Calculated properties

Formula, Space group, Case, Theory, Remark, Calculated band gap Eg [eV]
Ni4Zn3Ge, Fmmm, -, LAK, -, 0.0
(11-20)-oriented Ti4AuC2Sb surface, P-6m2, 6.2 Å thick film, DFT-HSE06, -, 0.0
Sb4As2S3Se6, P-1, -, r²SCAN+D3(BJ), -, 0.3
CaMnSb2, P4/nmm, "(100) surface, 8.6 Å film", PBEsol+DMFT, not the ground state, 0.0
(001)-oriented Ag4TeO5 surface, I4/m, 5.9 Å thick film, HISS, -, 1.7
(110)-oriented Sc5NiAg4 surface, P4/mmm, 6.9 Å thick film, DFT-PBEsol, -, 0.0
CsCdAs, -, "(100)-oriented slab, roughly 9 angstroms thick, using the ordered phase's crystallographic axes", DFT-HSE06, -, 1.0
CaZnP, C2/m, -, N12, -, 0.7
(001)-oriented NiSbO2 surface, C2221, 9.8 Å thick film, DFT-PBEsol, -, 0.0
MoPt5, -, "(010)-oriented slab, roughly 12 angstroms thick", DFT-PBEsol, -, 0.0
Y2NiZn, -, "(110)-oriented slab, ~10 Å thick, outermost Y replaced by Sc", DFT-PBEsol, -, 0.0
NiNbGe2, P4/nmm, "(101) surface, 10.1 Å film", DFT-PBEsol, -, 0.0
Sc4Co2Au, -, "(0001)-oriented slab, roughly 14 angstroms thick, using the ordered phase's crystallographic axes", DFT-HSE06, -, 0.0
AgTeSe4, P2/c, -, WC, -, 0.0
SrAuAs, P63/mmc, "(11-20) surface, 6.7 Å film", HISS, -, 0.5
La2AgP2O, C2/m, "(110) surface, 12.1 Å film", DFT-HSE06, -, 1.2